Simulation summary

* monoclinic HfO2(001) hydroxylated to 7.6 bridged OH groups/nm², surface Hf atom (bonded to 6 O, and to N of the adsorbate; 1.0 Å below the adsorbate-free surface's top heavy atom) beside intact adsorbed HfCp(NMe2)3, adsorbate coverage of 0.95 per nm²: r2SCAN ΔSCF on r2SCAN+rVV10 geometries (remark: its lab check passed, but had no case like this; partly dissociated, with a bond stretched by over 18%; at best metastable, as a reacted form is lower; less sure for a transition metal in a compound) core-level Hf 4f7/2 binding-energy shift (relative to the substrate's own line) 0.04 eV, initial-state part of the Hf 4f7/2 shift (relative to the substrate's own line) 0.05 eV, final-state (screening) part of the Hf 4f7/2 shift (relative to the substrate's own line) -0.01 eV